Computed values

Ag1 Cs1 S4 (P2₁2₁2₁, #19) by r²SCAN+rVV10 → per-atom electron population of the occupied Cs(5p) states 6.0, occupied Cs 5p band center relative to the valence band maximum -8.13 eV, per-atom electron population of the occupied Ag(4d) states 9.8, occupied Ag 4d band center relative to the valence band maximum -3.38 eV, per-atom electron population of the occupied S(3p) states 4.4, occupied S 3p band center relative to the valence band maximum -3.43 eV
Nb2 Pd1 Te5 (C2/m, #12) by r²SCAN+rVV10 → per-atom electron population of the occupied Pd(4d) states 9.3, occupied Pd 4d band center relative to the Fermi level -2.97 eV, per-atom electron population of the occupied Nb(4d) states 4.3, occupied Nb 4d band center relative to the Fermi level -2.46 eV, per-atom electron population of the occupied Te(5s) states 1.8, occupied Te 5s band center relative to the Fermi level -11.45 eV
O12 P3 Ta1 Zr1 (R3c, #161) by r2SCAN meta-GGA → per-atom electron population of the occupied O(2p) states 5.0, occupied O 2p band center relative to the valence band maximum -2.82 eV
Ag5 Cu1 (C2/m, #12) by r2SCAN meta-GGA → per-atom electron population of the occupied Cu(3d) states 9.8, occupied Cu 3d band center relative to the Fermi level -2.42 eV, per-atom electron population of the occupied Ag(4d) states 9.9, occupied Ag 4d band center relative to the Fermi level -4.85 eV
Al1 Au1 Nb1 Ti1 (Pmmm, #47) by r2SCAN meta-GGA → per-atom electron population of the occupied Ti(3d) states 2.8, occupied Ti 3d band center relative to the Fermi level -1.62 eV, per-atom electron population of the occupied Nb(4d) states 4.6, occupied Nb 4d band center relative to the Fermi level -1.84 eV, per-atom electron population of the occupied Au(5d) states 9.5, occupied Au 5d band center relative to the Fermi level -5.50 eV
Na1 O5 V2 (Pmn2₁, #31) by r²SCAN+U → per-atom electron population of the occupied V(3d) states 3.0, occupied V 3d band center relative to the valence band maximum -4.44 eV, per-atom electron population of the occupied O(2p) states 4.8, occupied O 2p band center relative to the valence band maximum -4.12 eV
Ge4 In1 Pd3 Sr2 (P-4m2, #115) by r2SCAN meta-GGA → per-atom electron population of the occupied Pd(4d) states 9.3, occupied Pd 4d band center relative to the Fermi level -3.36 eV, per-atom electron population of the occupied In(5s) states 1.1, occupied In 5s band center relative to the Fermi level -6.35 eV, per-atom electron population of the occupied In(5p) states 2.1, occupied In 5p band center relative to the Fermi level -3.98 eV
Ni5 Sb5 V3 (C2, #5) by r2SCAN meta-GGA → per-atom electron population of the occupied Sb(5p) states 3.7, occupied Sb 5p band center relative to the valence band maximum -3.34 eV
As1 B1 Ta2 (P6₃/mmc, #194) by r2SCAN meta-GGA → per-atom electron population of the occupied Ta(5d) states 3.9, occupied Ta 5d band center relative to the Fermi level -3.26 eV, per-atom electron population of the occupied B(2p) states 2.6, occupied B 2p band center relative to the Fermi level -3.35 eV, per-atom electron population of the occupied As(4s) states 1.5, occupied As 4s band center relative to the Fermi level -11.88 eV
RbSbBrF3 (P-1) by r2SCAN meta-GGA → per-atom electron population of the occupied Rb(4p) states 6.0, occupied Rb 4p band center relative to the valence band maximum -8.85 eV, per-atom electron population of the occupied Sb(5s) states 1.7, occupied Sb 5s band center relative to the valence band maximum -6.09 eV, per-atom electron population of the occupied Sb(5p) states 1.3, occupied Sb 5p band center relative to the valence band maximum -4.00 eV
Am2 At1 O2 (C2/m, #12) by r2SCAN meta-GGA → per-atom electron population of the occupied Am(6d) states 1.2, occupied Am 6d band center relative to the Fermi level -4.64 eV, per-atom electron population of the occupied Am(5f) states 6.6, occupied Am 5f band center relative to the Fermi level -0.68 eV, per-atom electron population of the occupied O(2p) states 4.7, occupied O 2p band center relative to the Fermi level -4.63 eV
Ba2RhSn (R3m) by r²SCAN+rVV10 → per-atom electron population of the occupied Ba(5p) states 6.0, occupied Ba 5p band center relative to the Fermi level -14.09 eV, per-atom electron population of the occupied Rh(4d) states 8.7, occupied Rh 4d band center relative to the Fermi level -1.90 eV, per-atom electron population of the occupied Sn(5s) states 1.6, occupied Sn 5s band center relative to the Fermi level -7.39 eV
Cs3 Ga4 In5 (I-4m2, #119) by r2SCAN meta-GGA → per-atom electron population of the occupied Ga(4s) states 1.2, occupied Ga 4s band center relative to the valence band maximum -5.87 eV, per-atom electron population of the occupied Ga(4p) states 2.2, occupied Ga 4p band center relative to the valence band maximum -2.47 eV
Y2CoRh (Amm2) by r2SCAN meta-GGA → per-atom electron population of the occupied Y(4d) states 2.0, occupied Y 4d band center relative to the Fermi level -1.96 eV, per-atom electron population of the occupied Co(3d) states 7.8, occupied Co 3d band center relative to the Fermi level -2.08 eV, per-atom electron population of the occupied Rh(4d) states 8.5, occupied Rh 4d band center relative to the Fermi level -2.46 eV
La2CrC2 (P42/mnm) by r2SCAN meta-GGA → per-atom electron population of the occupied La(5d) states 2.2, per-atom electron population of the occupied La(4f) states 0.2, occupied La 4f band center relative to the Fermi level -1.95 eV, per-atom electron population of the occupied Cr(3d) states 4.9, occupied Cr 3d band center relative to the Fermi level -2.48 eV, per-atom electron population of the occupied C(2p) states 3.1
Cd1 Cl6 Na2 Pd1 (P1, #1) by r²SCAN+rVV10 → per-atom electron population of the occupied Cd(4d) states 10, occupied Cd 4d band center relative to the valence band maximum -7.62 eV, per-atom electron population of the occupied Pd(4d) states 8.8, occupied Pd 4d band center relative to the valence band maximum -1.69 eV, per-atom electron population of the occupied Cl(3p) states 5.6, occupied Cl 3p band center relative to the valence band maximum -2.54 eV
O1 Rb2 Se2 Si1 (C2/m, #12) by r²SCAN+rVV10 → per-atom electron population of the occupied Se(4p) states 4.9, occupied Se 4p band center relative to the valence band maximum -1.05 eV
Cu1 Ge2 Y1 (P2₁/m, #11) by r2SCAN meta-GGA → per-atom electron population of the occupied Ge(4p) states 3.0, occupied Ge 4p band center relative to the Fermi level -3.92 eV
Ba1 Cu2 Sb2 (I4/mmm, #139) by r2SCAN meta-GGA → per-atom electron population of the occupied Sb(5p) states 4.2, occupied Sb 5p band center relative to the Fermi level -3.26 eV
Gd2 Zn17 (R-3m, #166) by r2SCAN meta-GGA → per-atom electron population of the occupied Gd(5d) states 3.2, occupied Gd 5d band center relative to the Fermi level -2.14 eV, per-atom electron population of the occupied Gd(4f) states 7.0, occupied Gd 4f band center relative to the Fermi level -5.49 eV, per-atom electron population of the occupied Zn(3d) states 10, occupied Zn 3d band center relative to the Fermi level -7.75 eV
Au1 Ga3 Sc3 (Imm2, #44) by r2SCAN meta-GGA → per-atom electron population of the occupied Ga(4p) states 2.5, occupied Ga 4p band center relative to the Fermi level -2.78 eV
Hf1 K3 Np3 S8 (R-3m, #166) by r²SCAN+rVV10 → per-atom electron population of the occupied K(3p) states 6.0, occupied K 3p band center relative to the valence band maximum -14.62 eV, per-atom electron population of the occupied Np(6d) states 1.9, per-atom electron population of the occupied Np(5f) states 4.2, occupied Np 5f band center relative to the valence band maximum -0.79 eV, per-atom electron population of the occupied Hf(5d) states 2.5
O1 Rb5 Tl3 (Cmcm, #63) by r2SCAN meta-GGA → per-atom electron population of the occupied O(2p) states 5.3, occupied O 2p band center relative to the valence band maximum -1.61 eV
Al7 Ca1 (Fm-3m, #225) by r2SCAN meta-GGA → per-atom electron population of the occupied Al(3p) states 2.1, occupied Al 3p band center relative to the Fermi level -3.71 eV
In2Ga6Sn (P-3m1) by r2SCAN meta-GGA → per-atom electron population of the occupied Ga(4p) states 1.9, occupied Ga 4p band center relative to the Fermi level -3.95 eV, per-atom electron population of the occupied Sn(5s) states 1.3, occupied Sn 5s band center relative to the Fermi level -6.91 eV, per-atom electron population of the occupied Sn(5p) states 2.4, occupied Sn 5p band center relative to the Fermi level -3.37 eV
Ag2 Sr1 (P6/mmm, #191) by r2SCAN meta-GGA → per-atom electron population of the occupied Ag(4d) states 9.9, occupied Ag 4d band center relative to the Fermi level -4.96 eV
C₁₅H₁₃BrO₃S (P2₁, #4) by r²SCAN+rVV10 → per-atom electron population of the occupied S(3p) states 3.6, occupied S 3p band center relative to the valence band maximum -3.69 eV, per-atom electron population of the occupied Br(4p) states 5.0, occupied Br 4p band center relative to the valence band maximum -3.23 eV
Cr3 Nb1 S8 (R-3m, #166) by r2SCAN meta-GGA → per-atom electron population of the occupied Cr(3d) states 4.7, occupied Cr 3d band center relative to the Fermi level -2.23 eV, per-atom electron population of the occupied Nb(4d) states 3.8, per-atom electron population of the occupied S(3p) states 4.5, occupied S 3p band center relative to the Fermi level -2.79 eV
La2GeSi2 (Cmcm) by r2SCAN meta-GGA → per-atom electron population of the occupied Ge(4p) states 2.8, occupied Ge 4p band center relative to the Fermi level -2.77 eV, per-atom electron population of the occupied Si(3p) states 2.7, occupied Si 3p band center relative to the Fermi level -3.60 eV
La4 N2 S3 (Pnnm, #58) by r2SCAN meta-GGA → per-atom electron population of the occupied S(3p) states 4.7, occupied S 3p band center relative to the valence band maximum -2.20 eV
Cd1 Pb4 Rb3 (Pmmn, #59) by r2SCAN meta-GGA → per-atom electron population of the occupied Rb(4p) states 6.0, occupied Rb 4p band center relative to the Fermi level -13.26 eV, per-atom electron population of the occupied Cd(4d) states 10, occupied Cd 4d band center relative to the Fermi level -9.55 eV, per-atom electron population of the occupied Pb(6s) states 1.8, occupied Pb 6s band center relative to the Fermi level -8.67 eV
Al2 Ga3 Y2 (Cmcm, #63) by r2SCAN meta-GGA → per-atom electron population of the occupied Al(3p) states 2.0, occupied Al 3p band center relative to the Fermi level -3.97 eV